Formula, Symmetry, System, Method, Remark, Enthalpy of formation [eV atom⁻¹]
NbP₂, C2/m, -, vdW-DF3-opt2, doubtful: it includes the strain energy of another functional's geometry, -0.76
BaCa₂La₃Ge₃Sn₃, C2, -, SevenNet-0 (machine-learned potential), -, -0.73
CdZnSn₂Sb₄, Ama2, -, DFT-r2SCAN, -, -0.06
InAl₅SbAs₅, Pm, -, DFT-r2SCAN, -, -0.50
Zr₄Pt₂NiPd, Pm, -, optB86b-vdW, doubtful: it includes the strain energy of another functional's geometry, -0.84
Hf6CuAs2, P-62m, -, DFT-HSE06, doubtful: it includes the strain energy of another functional's geometry, -0.64
Mg₅Rh₄Pt, P4/mmm, -, DFT-HSE06, doubtful: it includes the strain energy of another functional's geometry, -0.70
YLuSc₂Ta₄O₁₆, C2, -, rSCAN, doubtful: it includes the strain energy of another functional's geometry, -3.53
Li2InSbSe4, I-4m2, -, DFT-r2SCAN, -, -0.82
K₂Na₂OBr₂, I4/mmm, -, DFT (LDA), -, -1.62
Pb₂Sn₂S₃Te, P1̄, -, DFT-HSE06, doubtful: it includes the strain energy of another functional's geometry, -0.40
Hf₂ZrS₄Se₂, C2, -, DFT-r2SCAN, doubtful: it includes the strain energy of another functional's geometry, -1.74
Zr₅Ti₃Co₂Ag₆, I4mm, -, MACE-MPA-0 (machine-learned potential), -, -0.06
K₂NaGa₃Te₆, C2/m, -, DFT-PBEsol, -, -0.47
Ni2Cu3Al5, Cm, -, DFT-HSE06, doubtful: it includes the strain energy of another functional's geometry, -0.40
MgHg₃Te₄, R3m, -, DFT-r2SCAN, -, -0.41
SrTiF₆, Fm3̄m, -, PET-MAD-S 1.6 (machine-learned potential), -, -3.94
Ba3InO, Pm-3m, -, r2SCAN+D3(BJ)-ATM, -, -1.43
Au₂AgPd₇Sn₂, Cm, -, DFT-r2SCAN, doubtful: it includes the strain energy of another functional's geometry, -0.26
MoRuAl, I4mm, -, DFT-HSE06, doubtful: it includes the strain energy of another functional's geometry, -0.45
Nb₆C₅N, P3̄1m, -, DFT-PBEsol, -, -0.69
Ba₁₂AlZn₂, I4/m, -, PET-OMAD-S (machine-learned potential), -, -0.04
Y₄BS₃, Cmmm, -, PET-OMat-S (machine-learned potential), -, -1.66
Ga6P5Sb, Cm, -, DFT (LDA), doubtful: it includes the strain energy of another functional's geometry, -0.20
LiAg3Cl4, I-42m, -, DFT-PBEsol, -, -0.77
Sr₂CaAu, Pnma, -, optB86b-vdW, doubtful: it includes the strain energy of another functional's geometry, -0.45
Zr₁₂C₆As₂PSe₃, P6̄2m, -, BEEF-vdW, doubtful: it includes the strain energy of another functional's geometry, -1.13
Sr₂Ag₂ZrS₅, C2/m, -, DFT-r2SCAN, -, -1.59
K₃TiCl₆, R3̄, -, DFT (LDA), doubtful: it includes the strain energy of another functional's geometry, -1.99
TiSnSSe3, Pm, "sheet, 1 layer", MACE-MPA-0 (machine-learned potential), doubtful: it includes the strain energy of another functional's geometry, -0.71
Sn₂Se₃, R3̄m, "two-dimensional crystal, 1-layer", r2SCAN+D3(BJ), -, -0.37
HfZrVTe₆, Cm, -, MACE-MPA-0 (machine-learned potential), doubtful: it includes the strain energy of another functional's geometry, -0.67